Computed values

Task: estimate the RS-DDH result for Sr3Sc4O9 [R3].
Answer: calculated electronic band gap 5.79 eV